Simulation summary

According to HSE06 hybrid DFT, Na3GaF6 (sodium hexafluorogallate) (No. 148) has a computed widest gap near the Fermi level of 8.550 eV and a computed gap between filled and empty levels of 8.550 eV.
At the DFT (PBEsol) level, In2NiGeO6 (No. 146) shows a computed widest gap near the Fermi level of 0.595 eV and a computed gap between filled and empty levels of 0.595 eV.